Simulation summary

AlNb₃C₂N₂ [P3m1, no. 156], neutral antisite Al on the Nb sublattice (Al_Nb) (next to 1 C and 3 N), 32-atom cell, μ_i = μ_i(pure element) by PBEsol → ΔE_f -0.62 eV